{"formula": "Co₉Zr₂La", "sg": "R3̄m, #166", "xc": "DFT (r2SCAN)", "La magnetic moment [μ_B]": -0.23, "Zr magnetic moment [μ_B]": -0.43}
{"formula": "Cu₂CeP₂", "sg": "P3̄m1, #164", "xc": "DFT (r2SCAN)", "average atomic basin volume of cerium from Bader analysis [Å^3]": 18.7, "average atomic basin volume of copper from Bader analysis [Å^3]": 13.3, "average atomic basin volume of phosphorus from Bader analysis [Å^3]": 20.7}
{"formula": "yttrium oxyfluoride", "sg": "P2₁/c, #14", "lab value": "YOF (rhombohedral, R-3m): density 5.23 g/cm³ (powder, X-ray density, X-ray diffraction)", "xc": "DFT (r2SCAN)", "shear elastic modulus [GPa]": 56.9, "Young's modulus [GPa]": 149, "Poisson's ratio σ": 0.31, "density ρ [g/cm³]": 4.84, "bulk modulus of elasticity [GPa]": 128, "universal anisotropic index": 0.52}
{"formula": "In₂Rh₃La₅", "sg": "I2₁3, #199", "xc": "DFT (r2SCAN)", "d_NN(Rh–In) [angstrom]": 2.84, "d_NN(La–Rh) [angstrom]": 2.86}
{"formula": "LaHfIr2Al", "sg": "I-4m2", "xc": "DFT (r2SCAN)", "absorption cross section per unit volume of a small sphere in water from 400 to 700 nm [μm²/μm³]": 14, "absorption cross section per unit volume of a small sphere in water from 700 to 1350 nm [μm²/μm³]": 6.5}
{"formula": "Sr3ScTi2O9", "sg": "P-3m1", "xc": "DFT (r2SCAN)", "size of the Ti NMR quadrupolar coupling C_Q [MHz]": 1.65, "position of the highest-frequency peak in the titanium NQR spectrum [MHz]": 0.354}
{"formula": "AgBiSe₂O₈", "sg": "I4̄, #82", "xc": "DFT (r2SCAN)", "in-plane (ab) electron effective mass [m₀]": 0.82, "effective electron mass in the c direction [m₀]": 0.47}
{"formula": "Mo₅Bi₁₄O₃₆", "sg": "C2, #5", "xc": "r2SCAN shifted to the HSE06 gap", "photon energy at which the direct absorption coefficient reaches 1 μm⁻¹ [eV]": 3.71, "calculated onset–gap separation (E_onset − E_gap) [eV]": 0.07, "photon energy at which the direct absorption coefficient reaches 10 μm⁻¹ [eV]": 4.25, "589 nm absorption coefficient due to k-conserving transitions [per μm]": 0.00, "photovoltaic efficiency limit of a 0.5 μm film from direct optical transitions [%]": 0.5}